formula & space group & system & functional & remark & nuclear quadrupole coupling constant of ¹⁷O [MHz] & ∫(ρ↑ − ρ↓) dV over the atom's Voronoi cell [electrons] \\
\hline
monoclinic ZrO2 & P21/c & La on Zr's site next to Y on Zr's site, charge -1, spin 1/2, about C1 symmetry, nucleus: O with 1 O at 2.14 Å, 3 Zr at 2.21 to 2.25 Å and 1 Y at 2.48 Å, 2.14 Å from the atom with the most spin & r2SCAN on HSE06 geometries & this charge is never the stable one & -5.80 & 0.385 \\
alpha-Al$_2$O$_3$ & R-3c & Ag at the Al position (Ag$_{Al}$), charge +1, spin 1/2, about C1 symmetry, nucleus: O with 3 Al at 1.87 to 1.99 Å and 1 Ag at 1.97 Å, 1.97 Å from the atom with the most spin, mean of 2 alike & r2SCAN on HSE06 geometries & - & -6.60 & 0.043 \\
monoclinic HfO2 & P21/c & Nb on Hf's site next to Si on Hf's site, charge -2, spin 1/2, about C1 symmetry, nucleus: O with 3 Hf at 2.07 to 2.13 Å, 3.94 Å from the atom with the most spin & r2SCAN on HSE06 geometries & may be spin-contaminated & 0.93 & -0.046 \\
ordered Hf$_{0.5}$Zr$_{0.5}$O$_2$ & Pc & N–Ta complex (N$_{O}$–Ta$_{Hf}$), polar orthorhombic phase, Hf and Zr in alternate (001) planes, charge -1, spin 1/2, on the O site with 2 Hf and 2 Zr at a mean 2.19 Å, about C1 symmetry, nucleus: O with 1 Ta at 2.07 Å, 1 Zr at 2.13 Å and 1 Hf at 2.15 Å, 2.07 Å from the atom with the most spin & r2SCAN on HSE06 geometries & - & 2.21 & 0.030 \\